DFT results

## La2CuPd5Ni4 (Cmmm, orthorhombic)
MACE-MPA-0 (machine-learned potential) results
remark: doubtful: the cell and its end members may not have kept one structure
ΔE_mix vs. P6/mmm LaPd3Ni2 and P6/mmm LaCu3Ni2: -19.92 meV per atom